Simulation summary

1. CoMnGe2 (space group #191): MACE-MPA-0 (machine-learned potential) volume 14.4 Å3/atom
2. In3Sb3Se2STe6, nanosheet: PBEsol+D3 calculated band-gap energy 0.56 eV
3. Ge2SiC(11-20) surface (space group #160), 7.1 Å film: LDA WF 4.74 eV
4. vacancy-ordered double perovskite rubidium hexabromostannate(IV): PBE (remark: doubtful: it includes the strain energy of another functional's geometry) formation energy -1.31 eV atom⁻¹
5. HfSiO4 (space group Cmmm), (010) surface, 13.1 Å film: r2SCAN average nearest-neighbour interatomic distance 1.838 Å, film thickness t from the outermost nuclear positions 12.30 Å, minimum distance between any two atoms 1.732 Å
6. BiSbSe2Te (space group R3m), sheet, 2 layers: HSE06@PBE valence band maximum below the vacuum level 5.46 eV
7. AgSb (space group P4/mmm): r2SCAN bulk modulus K 72 GPa
8. TlInSe2 (space group I4/mcm), (101) surface, 7.6 Å film: PBEsol valence band maximum below the vacuum level 4.84 eV